GaInSTe (Pmn21, orthorhombic), (100) face, 8.2 Å thick layer by DFT (PBE) (remark: doubtful: it includes the strain energy of another functional's geometry) → surface energy per unit area 0.06 J/m²